Computed values

Compound  System  Functional  Remark  ²⁹Si a_iso [MHz]  ²⁹Si anisotropic HFCC A_aniso (A∥ = A_iso + 2A_aniso) [MHz]
4H-silicon carbide  vanadium substitutional on silicon paired with a chlorine substitutional on carbon, 4H polytype, charge +1, spin 3/2, on the quasi-cubic site of C and the quasi-cubic site of Si, about Cs symmetry, nucleus: Si with 4 C at 1.85 to 1.93 Å, 2.7 Å from the atom with the most spin, mean of 2 alike  r²SCAN on HSE06 geometries  the isotropic part lacks core polarization  -12.6  -0.58